amorphous InGaZnO4 of low density (4.75 g/cm³), O atom (bonded to 1 In, 1 Ga and 1 Zn; 3.60 Å from the defect) at an O vacancy holding two H (charge 0; as two H on metals; the missing O was bonded to 2 In and 1 Ga; nearest metals Ga at 1.7 Å, In at 2.0 Å, In at 2.4 Å, Ga at 3.3 Å and Zn at 3.8 Å) | HSE06 on r2SCAN geometries (remark: such values missed their lab check; a learned potential made the glass) | ¹⁷O quadrupole coupling C_Q (eQV_zz/h): 3.88 MHz
Si0.5Ge0.5(100)-(2×1), with one H on each dimer atom, etch step (*Si)2(*SiH)GeH + H2O(g) → (*Si)(*SiH)GeH(OH) + *SiH (H2O breaking the Ge-Si back bond), at a site where one Ge atom starts bonded to H at 1.54, Si at 2.40, Si at 2.41, Si at 2.44 Å, 1.22 nm² cell | transition-state theory on ωB97M-V//r2SCAN+rVV10 (remark: r2SCAN+rVV10 missed its lab check on barriers; one random arrangement of the alloy) | log10 of the gas-surface reaction rate per open site in s⁻¹ at 1 Torr and 25 °C, gas phase as the initial state: -26.6 | log10 of the gas-surface reaction rate per open site in s⁻¹ at 1 Torr and 250 °C, gas phase as the initial state: -14.2 | log10 of the gas-surface reaction rate per open site in s⁻¹ at 1 Torr and 600 °C, gas phase as the initial state: -7.5 | log10 k_ads→TS (s⁻¹) at 25 °C, adsorbed state as reactant: -21.0 | log10 k_ads→TS (s⁻¹) at 250 °C, adsorbed state as reactant: -7.2
a free-standing (001) film of 8 cation layers cut from polar orthorhombic (Pca21) Hf0.5Zr0.5O2, polar axis c, Hf and Zr in alternate planes, with 2 × (O replaced by 2 F) on each face per 26 Å² cell, faces named by its polarization as cut | PBEsol on r2SCAN+rVV10 geometries (remark: not checked against measurements; the film left that phase as it relaxed, and what it became depends on the search) | surface excess energy per unit area, averaged over the top and bottom surfaces and referenced to the crystal and free HF and H₂O at 0 K: -1.412 J/m2 | formation energy relative to bulk monoclinic P21/c and gas-phase HF and H₂O at 0 K: -235.5 meV per cation | electron potential energy in vacuum outside the positive polar surface minus that outside the negative one: 0.00 eV
elementary step CH₃CHCHC* + * → CH₂CHCHC* + H* on C54-TiSi₂(111) with Si termination | optB88-vdW//rev-vdW-DF2 (remark: not checked against measurements; the surface itself rearranges) | reaction energy with each species adsorbed separately: 0.12 eV